First-principles data

In2B2AlP5 in Cm, No. 8 | PBEsol | calculated Eg 0.2 eV
indium gallium scandium nitride (In4GaSc3N8) in P3m1, No. 156, cell parameters taken from In4GaAl3N8 | PBEsol | calculated Eg 1.0 eV
ordered WSe0.5Te1.5 in P3m1, No. 156, at 4.5 GPa | HSE06@PBE | calculated Eg 0.8 eV
GaBPSb in R3m, No. 160 | HSE06@PBE | calculated Eg 1.3 eV
PdRuFe4 intermetallic in Cmme, No. 67, +2.4% biaxial strain in (001), no Poisson relaxation | PBE | calculated Eg 0.0 eV
SnSi2CGe2 in I-4m2, No. 119, ε_biax = +1.6% in the (001) plane | rev-vdW-DF2 | calculated Eg 0.0 eV
CdI2-type MgI2 in P-3m1, +1% biaxial strain in the (0001) plane | LDA | calculated Eg 3.2 eV
GeSe, isolated sheet, -1.5% in-plane biaxial strain | HSEsol | calculated Eg 1.0 eV